Calculated properties

## Pb2ZnTeO6 (space group C2/m)
r2SCAN meta-GGA results
Te–O nearest-neighbor distance: 1.93 Å
Zn–O nearest-neighbor distance: 2.08 Å
Pb–O nearest-neighbor distance: 2.61 Å